[DFT-PBEsol] MgPdGa in I4mm: DOS near EF (about ±0.2 eV) = 0.281 states/eV per atom, average electron speed at the Fermi level = 8.613 10⁵ m/s, Hill-averaged shear modulus GH = 41.34 GPa, isotropic Young's modulus in the Voigt–Reuss–Hill (VRH) scheme = 108.0 GPa, C11 = 131.7 GPa, C12 = 104.1 GPa
[DFT-PBEsol] (100) tetragonal Mg7Sn surface in I4/mmm, 4.5 Å film (remark: doubtful): DOS near EF (about ±0.2 eV) = 0.634 states/eV per atom
[MS1] (10-10) hexagonal MoCo2 surface in P63/mmc, 12.0 Å film: DOS near EF (about ±0.2 eV) = 0.971 states/eV per atom, DOS spin polarization near EF = -8.86 %, largest local magnetic moment (spin contribution) = 1.731 μ_B
[r2SCAN+rVV10] tetragonal TiV2Cr in P4/mmm: DOS near EF (about ±0.2 eV) = 1.483 states/eV per atom, average electron speed at the Fermi level = 2.957 10⁵ m/s
[rVV10] Ti2Sn2SSe7 in Cm, sheet, 2 layers: DOS near EF (about ±0.2 eV) = 0.236 states/eV per atom
[DFT-HSE06] (101) tetragonal Ta4RhCo surface in P4/mcc, 7.8 Å film: DOS near EF (about ±0.2 eV) = 0.674 states/eV per atom
[DFT-r2SCAN] (11-20) hexagonal VS surface in P-6m2, 7.8 Å film (remark: doubtful): DOS near EF (about ±0.2 eV) = 0.392 states/eV per atom, DOS spin polarization near EF = 5.55 %, largest local magnetic moment (spin contribution) = 2.063 μ_B
[DFT (LDA)] (0001) rhombohedral Ni3Au2In2 surface in R-3m, 13.3 Å film: DOS near EF (about ±0.2 eV) = 0.546 states/eV per atom
[HISS] BaMg2Ag2Ga2 in R-3m: DOS near EF (about ±0.2 eV) = 0.438 states/eV per atom
[DFT-r2SCAN] CaScSe2 in R-3m: DOS near EF (about ±0.2 eV) = 0.487 states/eV per atom, average electron speed at the Fermi level = 4.636 10⁵ m/s
[r2SCAN-L] tetragonal Ti5NiGa4 in P4/mmm: DOS near EF (about ±0.2 eV) = 0.791 states/eV per atom
[N12] (111) cubic Ni6In2N surface in Fm-3m, 17.3 Å film: DOS near EF (about ±0.2 eV) = 0.707 states/eV per atom